Ga₂AlInO₆ [R3] by r²SCAN (remark: doubtful: it includes the strain energy of another functional's geometry) => mixing energy relative to GaAlO₃ and GaInO₃ in the R-3 structure 29.89 meV/atom